First-principles data

compound  case  method  remark  result
Si(001)-(2×1):H surface (termination intact outside the sites involved)  band of the Si-Si stretch of SiH3 bonded to Si (mixed with the motion of the slab's own bonds; 2 modes per cell) at the reacting site after the step Si2H6(g) → SiH3* + SiH3* (at the two atoms of one dimer (bare Si and bare Si)), cell covering 2.4 square nanometres  DFT (PBEsol)  the product may have lower forms  mean harmonic wavenumber weighted by IR intensity 451 cm⁻¹
α-cristobalite SiO2(101) surface with 4.9 NH2/nm²  band of the antisymmetric deformation of CH3 bonded to C (mixed with the scissor of CH2 bonded to C and N; antisymmetric deformation of CH3 bonded to N; 7 modes per cell) at the reacting site after the step N-H* + Hf(NEtMe)4 → N-Hf(NEtMe)3* + HNEtMe, cell covering 1.6 square nanometres  rev-vdW-DF2  such values missed their lab check in r2SCAN+rVV10; one of several forms of this termination; the product may have lower forms  mean harmonic wavenumber weighted by IR intensity 1435 cm⁻¹
β-Si3N4(0001) with 6.0 NH2/nm² and 6.0 NH/nm²  band of the bend of NH bonded to two Si (the 2nd highest in wavenumber of 4 such; one mode per cell) at the reacting site after the step N-H* + Si(nPr)Cl3 → N-Si(nPr)Cl2* + HCl, cell covering 1.5 square nanometres  rev-vdW-DF2  such values missed their lab check in r2SCAN+rVV10; the product may have lower forms  harmonic vibrational frequency 1194 cm⁻¹